At the r²SCAN level, ZnZr3O (Pm-3m, #221) shows a cell parameter a of 4.415 Å, a crystal density of 6.850 g/cm3, a ⟨dNN⟩ of 2.390 Å and a mean bond length at the Zn site for 12-fold coordination of 3.122 Å.
According to HSE, Hf3Al2B4 (R32) (+1.6% uniaxial strain along [1-100]) has a cell volume per atom of 12.5 Å³/atom.